Computed values

r²SCAN+U predicts that tetragonal rubidium copper fluoride (Rb₃Cu₂F₆) (I4/mmm) has a nearest neighbours (Cu–F) of 2.04 Å and a nearest neighbours (Rb–F) of 2.81 Å.